At the r²SCAN level, Li2MnTi2S6 in C2/m shows a hole effective mass along b of 0.31 m_e, a m* of holes at 2° from the a-axis of 0.81 m_e and a hole mass 2° off the ab-plane normal of 11 m_e.

According to r²SCAN, Mg6RhPd in I4/mmm has an average net Bader charge per Mg atom of 0.89 e, an average net Bader charge per Rh atom of -3.12 e and an average net Bader charge per Pd atom of -2.24 e.